Simulation summary

DFT (r2SCAN) predicts that Sr$_{3}$PtAl$_{3}$Ge$_{2}$ [P-62m] has an average interband dielectric loss factor ε″ over the 800–2500 nm band of 19.

DFT (r2SCAN) gives YPd$_{12}$Sn$_{3}$ [P4/mmm] an average interband dielectric loss factor ε″ over the 800–2500 nm band of 44.

DFT (r2SCAN) predicts that Sc$_{2}$CuN [Cmcm] has an average interband dielectric loss factor ε″ over the 800–2500 nm band of 25.

DFT (r2SCAN) gives ScTa2Ru3 [P4/mmm] an average interband dielectric loss factor ε″ over the 800–2500 nm band of 34.

r²SCAN+rVV10 predicts that Sr$_{2}$Rh$_{2}$Br [P6$_{3}$/mmc] has an average interband dielectric loss factor ε″ over the 800–2500 nm band of 9.4.

DFT (r2SCAN) gives Sc$_{6}$GaSn$_{2}$ [P-62m] an average interband dielectric loss factor ε″ over the 800–2500 nm band of 18.

DFT (r2SCAN) gives MgTa$_{2}$Ni$_{9}$ [P4/mmm] an average interband dielectric loss factor ε″ over the 800–2500 nm band of 35.

DFT (r2SCAN) predicts that HfNbAg [P4/nmm] has an average interband dielectric loss factor ε″ over the 800–2500 nm band of 26.

DFT (r2SCAN) predicts that CaYNi$_{2}$Si$_{4}$ [Amm2] has an average interband dielectric loss factor ε″ over the 800–2500 nm band of 22.

DFT (r2SCAN) gives HfZr$_{2}$CoCu$_{2}$Al$_{3}$ [Amm2] an average interband dielectric loss factor ε″ over the 800–2500 nm band of 34.

DFT (r2SCAN) predicts that Rh$_{2}$PdSn$_{2}$ [P4/mbm] has an average interband dielectric loss factor ε″ over the 800–2500 nm band of 28.

DFT (r2SCAN) gives ZrMn$_{2}$Ga$_{5}$ [I4/mmm] an average interband dielectric loss factor ε″ over the 800–2500 nm band of 34.

DFT (r2SCAN) gives gold monosulfide [C2/c] an average interband dielectric loss factor ε″ over the 800–2500 nm band of 11.

r²SCAN+rVV10 gives LaPtSb [P6$_{3}$/mmc] an average interband dielectric loss factor ε″ over the 800–2500 nm band of 16.

DFT (r2SCAN) gives NbPd3 [P63/mmc] an average interband dielectric loss factor ε″ over the 800–2500 nm band of 26.

DFT (r2SCAN) predicts that LaPtAl$_{6}$ [P4/mmm] has an average interband dielectric loss factor ε″ over the 800–2500 nm band of 35.